Calculated properties

r2SCAN+rVV10 predicts that a TlGaTe<sub>2</sub>(110) slab (I4/mcm) has an ionization energy of 4.50 eV.

HSE06 hybrid DFT predicts that BiZrO<sub>4</sub> (P-1) has a theoretical minimum direct band gap of 2.26 eV.

r2SCAN meta-GGA gives AgCrSe<sub>2</sub> (R3m) a shear elastic modulus of 26 GPa and a modulus of elasticity in tension of 69 GPa.

the RPA on a second structure type (on r2SCAN's orbitals) gives LaPtSb (F-43m) a random phase approximation (RPA) energy difference, ZrBeSi prototype minus this structure of -35 meV/atom.

r2SCAN meta-GGA gives TiW (Cmmm) (remark: the magnetic order is undecided) a magnetic moment per atom of 0.07 μB/atom.

the RPA on the bulk modulus (on r2SCAN's orbitals) gives Y2GaGe2 (Immm) a random phase approximation (RPA) bulk modulus B of 92.6 GPa.

r2SCAN meta-GGA gives Sm<sub>2</sub>O<sub>2</sub>Se (P-3m1) (remark: 4f levels left out) a theoretical energy band gap of 2.50 eV.

r2SCAN+DMFT at 600 K, paramagnetic gives ordered Hf<sub>0.25</sub>Ti<sub>0.75</sub>O<sub>2</sub> (P2/c) a largest instantaneous local magnetic moment along one axis from DMFT of 1.13 Bohr magnetons and a max. long-lived local moment m<sub>z</sub> (DMFT, PM phase) of 0.04 Bohr magnetons.

AFQMC on cohesion (with the RPA's size correction) gives AlSb (F-43m) an atomisation energy per atom calculated with AFQMC of 3.492 eV/atom and a ratio of the correlation contribution to the total cohesive energy of 47 %. When it is measured, the cohesive energy is 3.6 eV per atom (zincblende, 298 K, atomization enthalpy from thermochemical data).

r2SCAN meta-GGA predicts that Ca<sub>2</sub>NiGe<sub>2</sub> (C2/m) has a K<sub>0</sub> of 63 GPa.

r2SCAN meta-GGA gives a MnFe<sub>2</sub>Sn<sub>3</sub>(001) slab (Cmmm) a surface energy σ of 1.01 J/m2.

derived from the RPA on formation and cohesion (on r2SCAN's orbitals) gives KIrF<sub>6</sub> (R-3) a RPA-calculated energy of formation per atom of fluorine of -2.54 eV.

r2SCAN meta-GGA gives Mn<sub>5</sub>Al (P-3m1) a formation energy of -0.12 eV/atom.

r2SCAN meta-GGA predicts that CoRu7 (P-6m2) has a mass density of 12.08 g/cc, a formation energy with respect to competing phases of 79 meV/atom, an E<sub>coh</sub> per atom of 6.02 eV/atom and a DOS(E<sub>F</sub>) of 0.96 per eV per atom.

r2SCAN meta-GGA predicts that scheelite-type LiScF<sub>4</sub> has a K<sub>0</sub> of 101 GPa.

r2SCAN+rVV10 predicts that ScSbS<sub>4</sub> (I-4) has a theoretical minimum direct band gap of 2.08 eV.

r2SCAN+rVV10 gives Li<sub>2</sub>(BF<sub>4</sub>)F (I4<sub>1</sub>/amd) a mass density of 2.55 g/cc, a formation energy with respect to competing phases of 32 meV/atom and an E<sub>coh</sub> per atom of 4.92 eV/atom.

HSE06 hybrid DFT predicts that PdZrF<sub>6</sub> (Fm-3m) (remark: the magnetic order is undecided) has a largest atomic magnetic moment of 1.52 Bohr magnetons and a volume magnetization μ<sub>0M</sub> of 0.00 T.

r2SCAN meta-GGA predicts that CaGe2 (P-3m1) has a K<sub>0</sub> of 57 GPa.

r2SCAN+rVV10 gives a LiMgAuSn(311) slab (F-43m) a surface energy σ of 0.70 J/m2.

r2SCAN+DMFT at 600 K with a fixed double counting, paramagnetic predicts that VFeCoGa (F-43m) has a DMFT gap in the paramagnetic phase of 0.0 eV, a largest instantaneous local magnetic moment along one axis from DMFT of 1.79 Bohr magnetons and a max. long-lived local moment m<sub>z</sub> (DMFT, PM phase) of 0.62 Bohr magnetons.

r2SCAN meta-GGA predicts that Ti<sub>3</sub>Ni<sub>4</sub>As<sub>4</sub> (Immm) (remark: the magnetic order is undecided) has a largest atomic magnetic moment of 0.19 Bohr magnetons, a volume magnetization μ<sub>0M</sub> of 0.05 T, a magnitude of the spin polarization at the Fermi level of 6 % and an E(lowest non-FM order) − E(FM) of 1 meV per magnetic atom.

r2SCAN+rVV10 predicts that Ca<sub>5</sub>Al<sub>2</sub>Sb<sub>6</sub> (Pbam) has a formation energy of -0.95 eV/atom.

r2SCAN meta-GGA predicts that SmVSb<sub>3</sub> (Pbcm) has a formation energy of -0.68 eV/atom.

r2SCAN meta-GGA gives Cs<sub>3</sub>Sb<sub>2</sub>I<sub>9</sub> (P6<sub>3</sub>/mmc) a formation energy of -1.04 eV/atom.

a learned potential, quasi-harmonic to first order, on a structure that the potential relaxed and DFT didn't predicts that spinel CuAl<sub>5</sub>S<sub>8</sub> has an α<sub>c</sub> (300 K, MLIP) of 8.0 ppm/°C.

r2SCAN+U gives KCr3(SO4)2(OH)6 (R-3m) a V/N of 10.0 A^3/atom.

DFT (PBEsol) predicts that an A15 Ti<sub>3</sub>Ir(321) slab (Pm-3n) has a surface energy σ of 2.28 J/m2.

r2SCAN meta-GGA gives a Fe<sub>13</sub>Co<sub>2</sub>(60-1) slab (C2/m) a work function Φ of 4.87 eV.

r2SCAN+U+rVV10 gives Bi2CuFeO6 (R3) a formation energy of -1.26 eV/atom.

r2SCAN meta-GGA gives Fe4AlGe (C2/m) a formation energy of -0.11 eV/atom.

r2SCAN meta-GGA gives Tl2BaO2 (R-3m) a theoretical energy band gap of 1.82 eV.